Computed values

Crystal & System & Theory & Remark & Result \\
\hline
methylated amorphous SiO2 with 2.8 Si-CH3/nm² and 1.4 OH/nm² (model of SiOCH) & Si2Cl6 adsorbed on a full inhibitor layer of (dimethylamino)trimethylsilane (bound by SiMe3(NMe2) + H* → SiC3H9* + C2H7N; 0.7 per nm²), 1.45 nm² cell, gas at 10 Pa & transition-state theory on optB88-vdW//r2SCAN+rVV10 & not checked against measurements; one patch of a glass that a learned potential made; the slab may have a lower form; with estimated vibrations & log10 of the equilibrium fractional coverage by the intact molecule, ignoring reactions (400 °C) -8.5 \\
clean (110) facet of W & bis(ethylbenzene)molybdenum adsorbed on a full inhibitor layer of acetylacetone (enol) (bound by Hacac → C5H7O2* + ½ H2; 2.7 per nm²), 1.48 nm² cell, gas at 10 Pa & transition-state theory on rev-vdW-DF2//r2SCAN+rVV10 & not checked against measurements; with estimated vibrations & log10 of the equilibrium fractional coverage by the intact molecule, ignoring reactions (250 °C) -9.1 \\
amorphous Al2O3 film surface with an areal OH density of 7.2/nm² & tricarbonyl(trimethylenemethane)ruthenium adsorbed on a full inhibitor layer of acetic acid (bound by AcOH + OH* → C2H3O2* + H2O; 5.4 per nm²), 1.11 nm² cell, gas at 10 Pa & transition-state theory on ωB97M-V//r2SCAN+rVV10 & not checked against measurements; one patch of a glass that a learned potential made; the reference layer relaxed to a lower form; the slab has a lower form; with estimated vibrations & log10 of the equilibrium fractional coverage by the intact molecule, ignoring reactions (250 °C) -8.7 \\
amorphous Si3N4 with 4.3 NH2 and 4.3 NH per nm² & (1-ethyl-1,4-cyclohexadiene)(ethylbenzene)ruthenium adsorbed on a full inhibitor layer of acetic acid (bound by AcOH + NH2* → C2H3O2* + NH3; 4.3 per nm²), less one molecule per cell,, 1.16 nm² cell, gas at 10 Pa & transition-state theory on r2SCAN+rVV10 & not checked against measurements; crowded by its periodic images; one patch of a glass that a learned potential made; the slab has a lower form; with estimated vibrations & log10 of the equilibrium fractional coverage by the intact molecule, ignoring reactions (250 °C) -6.2 \\
clean (0001) facet of Ru & bis(ethylcyclopentadienyl)ruthenium adsorbed on a full inhibitor layer of 1-hexyne (bound by BuCCH → C6H9* + ½ H2; 6.3 per nm²), 1.57 nm² cell, gas at 10 Pa & transition-state theory on optB88-vdW//r2SCAN+rVV10 & not checked against measurements; with estimated vibrations & log10 of the equilibrium fractional coverage by the intact molecule, ignoring reactions (250 °C) -7.6 \\
clean TiN(100) surface & diethylzinc adsorbed, 1.16 nm² cell, gas at 10 Pa & transition-state theory on r2SCAN+rVV10 & not checked against measurements & log10 of the equilibrium fractional coverage by the intact molecule, ignoring reactions (250 °C) -1.6 \\
amorphous Ta2O5 film surface with an areal OH density of 4.7/nm² & bis(ethylcyclopentadienyl)ruthenium adsorbed on a full inhibitor layer of acetic acid (bound by AcOH + OH* → C2H3O2* + H2O; 3.9 per nm²), less one molecule per cell,, 1.27 nm² cell, gas at 10 Pa & transition-state theory on optB88-vdW//r2SCAN+rVV10 & not checked against measurements; one patch of a glass that a learned potential made; the slab has a lower form; with estimated vibrations & log10 of the equilibrium fractional coverage by the intact molecule, ignoring reactions (250 °C) 0.0 \\
clean (111) facet of Cu & tetraisopropoxohafnium adsorbed, 1.48 nm² cell, gas at 10 Pa & transition-state theory on rev-vdW-DF2//r2SCAN+rVV10 & this method missed its lab check on desorption & log10 of the equilibrium fractional coverage by the intact molecule, ignoring reactions (250 °C) -2.6 \\
amorphous HfO2 film surface with an areal OH density of 6.7/nm² & TiCl4 adsorbed, 1.19 nm² cell, gas at 10 Pa & transition-state theory on r2SCAN+rVV10 & not checked against measurements; includes a surface proton's move; one patch of a glass that a learned potential made; the adsorbed molecule has a nearly broken bond & log10 of the equilibrium fractional coverage by the intact molecule, ignoring reactions (250 °C) 0.0 \\
clean C54-TiSi2(001) & tricarbonyl(trimethylenemethane)ruthenium adsorbed on a full inhibitor layer of trimethoxy(propyl)silane (bound by Si(nPr)(OMe)3 → SiC5H13O2* + CH3O*; 1.3 per nm²), less one molecule per cell,, 1.57 nm² cell, gas at 10 Pa & transition-state theory on optB88-vdW//r2SCAN+rVV10 & not checked against measurements; the slab has a lower form; with estimated vibrations & log10 of the equilibrium fractional coverage by the intact molecule, ignoring reactions (250 °C) 0.0 \\
clean (110) facet of Mo & MoCl5 adsorbed on a full inhibitor layer of 1-octanethiol (bound by OctSH → C8H17S* + ½ H2; 5.9 per nm²), less one molecule per cell,, 1.54 nm² cell, gas at 10 Pa & transition-state theory on optB88-vdW//r2SCAN+rVV10 & not checked against measurements; each molecule is taken to wait as the bound ion; it binds more strongly between the inhibitors; the adsorbed precursor is ionized, so this holds only at about one per cell; the reference layer relaxed to a lower form; with estimated vibrations & log10 of the equilibrium fractional coverage by the intact molecule, ignoring reactions (400 °C) -3.1 \\